DFT results

Nb3BP [Cmcm, orthorhombic] / r²SCAN / colour CIELAB (L*) 77 / colour CIELAB (a*) 0.00 / colour CIELAB (b*) 3 / colour CIELAB (C*) 3
copper zinc silicide (Cu2ZnSi) [R3m, rhombohedral] / r²SCAN / colour CIELAB (L*) 88 / colour CIELAB (a*) -1 / colour CIELAB (b*) 8 / colour CIELAB (C*) 8
intermetallic Ga2Al [C2/m, monoclinic] / r²SCAN / colour CIELAB (L*) 94 / colour CIELAB (a*) 0.00 / colour CIELAB (b*) -3 / colour CIELAB (C*) 3
intermetallic La3U2Tc4 [C2/m, monoclinic] / r²SCAN / colour CIELAB (L*) 80 / colour CIELAB (a*) 1 / colour CIELAB (b*) 1 / colour CIELAB (C*) 2
Y2Pd3ZnSn4 [P-4m2] / r²SCAN / colour CIELAB (L*) 76 / colour CIELAB (a*) 1 / colour CIELAB (b*) 3 / colour CIELAB (C*) 3
Co4RhIr [F-43m] / r²SCAN / colour CIELAB (L*) 81 / colour CIELAB (a*) 5 / colour CIELAB (b*) 9 / colour CIELAB (C*) 10
Sr2Pt5Si3 [Ibam] / r²SCAN / colour CIELAB (L*) 80 / colour CIELAB (a*) 1 / colour CIELAB (b*) 10 / colour CIELAB (C*) 10
thiospinel Ti2CuS4 / r²SCAN / colour CIELAB (L*) 69 / colour CIELAB (a*) -7 / colour CIELAB (b*) 8 / colour CIELAB (C*) 11
calcium zirconium niobium nitride (Ca2ZrNbN4) [P2/m, monoclinic] / r²SCAN / colour CIELAB (L*) 54 / colour CIELAB (a*) -6 / colour CIELAB (b*) -15 / colour CIELAB (C*) 16
Pt6InGa [P4/mmm] / r²SCAN / colour CIELAB (L*) 84 / colour CIELAB (a*) -4 / colour CIELAB (b*) 1 / colour CIELAB (C*) 4
Sc8P3Te3Se [R-3m, rhombohedral] / r²SCAN / colour CIELAB (L*) 63 / colour CIELAB (a*) 3 / colour CIELAB (b*) 0.00 / colour CIELAB (C*) 3
intermetallic In3GaSn2 [Cmmm, orthorhombic] / r²SCAN / colour CIELAB (L*) 93 / colour CIELAB (a*) 0.00 / colour CIELAB (b*) 0.00 / colour CIELAB (C*) 0.00
La2Ni3PdGa2 [P3m1] / r²SCAN / colour CIELAB (L*) 79 / colour CIELAB (a*) -2 / colour CIELAB (b*) 5 / colour CIELAB (C*) 6
intermetallic TmPtAl [Pnma, orthorhombic] / r²SCAN / colour CIELAB (L*) 77 / colour CIELAB (a*) 4 / colour CIELAB (b*) 2 / colour CIELAB (C*) 5
intermetallic CaY5Al4 [P4/mmm, tetragonal] / r²SCAN / colour CIELAB (L*) 81 / colour CIELAB (a*) 0.00 / colour CIELAB (b*) 2 / colour CIELAB (C*) 2
lutetium nickel boride (Lu3Ni7B2) [P6_3/mmc, hexagonal] / r²SCAN / colour CIELAB (L*) 80 / colour CIELAB (a*) 2 / colour CIELAB (b*) 5 / colour CIELAB (C*) 5